HSE06 predicts that ZnAlAsS (R3m) has an enthalpy of formation of -0.80 eV per atom.

PET-OMat-S (machine-learned potential) predicts that MnNiZn3Cd3 (Amm2) has a G_Hill of 26.28 GPa, a Hill-averaged Young's modulus of 66.59 GPa, a max. Γ phonon freq. (computed cell) of 201.6 1/cm, a mixing enthalpy with respect to P4/mmm MnNiZn6 and P4/mmm MnNiCd6 of 69.24 meV per atom, a Poisson's ratio from the Hill-averaged bulk and shear moduli of 0.267 and a polycrystalline P-wave velocity of 3.166 km s⁻¹.

PET-OMAD-S+D3(BJ) (machine-learned potential) gives a two-dimensional crystal of CdClI (P2_1/m) (thickness 1 layer) an enthalpy of formation of -0.93 eV per atom.

HSE06 predicts that the AgCu3 (001) surface (Imma) (slab thickness = 7.4 Å) has a computed energy gap of 0.00 eV.

HSE06 predicts that a neutral vacant titanium site (site 1 of 2) in sodium lanthanum titanate (R3) (40-atom cell, μi = μi(pure element)) (remark: doubtful: it includes the strain energy of another functional's geometry) has a defect formation enthalpy ΔHf of 16.91 eV.

LDA predicts that a two-dimensional crystal of ordered ZrSe1.5Te0.5 (Cc) (thickness 1 layer) has an IP of 5.43 eV.

r2SCAN gives the CuHgO2 (010) surface (C2/m) (slab thickness = 7.5 Å) a net magnetic moment μ of 0.05 μB per atom.

HSE06 gives silver incorporated on the gold sublattice in Nb3Au (P4/mmm) (1 out of 8) a density of states N(E) averaged over approximately EF ± 0.4 eV of 0.738 states/eV per atom.